{"compound": "cubic Mg3Ag", "space_group": "No. 223", "method": "DFT-r2SCAN", "magnetization M [μB per atom]": 0.0}
{"compound": "rhombohedral MgCoO3", "space_group": "No. 148", "method": "DFT-r2SCAN", "largest atomic magnetic moment [Bohr magnetons]": 0.76, "spontaneous magnetization [T]": 0.00, "energy by which FM order is favored over the best competing order [meV per magnetic atom]": -10}
{"compound": "tetragonal Rb2PoBr6", "space_group": "No. 84", "method": "r2SCAN+rVV10", "magnetization M [μB per atom]": 0.0}
{"compound": "hexagonal LaHSe", "space_group": "No. 194", "method": "HSEsol", "computed smallest direct gap [eV]": 2.78, "ρ_calc [g/cm3]": 6.37, "E_hull (compound itself excluded from the hull) [meV atom⁻¹]": -112}
{"compound": "cubic TmPt2Cd", "space_group": "No. 225", "method": "DFT-PBE", "cell volume per atom [Å3/atom]": 19}
{"compound": "orthorhombic Sr2MnO2(BO3)", "space_group": "No. 46", "method": "r2SCAN+U", "magnetization M [μB per atom]": 0.0}
{"compound": "monoclinic Th4Ni3Rh", "space_group": "No. 11", "method": "DFT-PBEsol", "E_form [eV/atom]": -0.5}
{"compound": "rhombohedral Ba3MnTc2O9", "space_group": "No. 166", "method": "PBE+U", "E_form [eV/atom]": -2.4}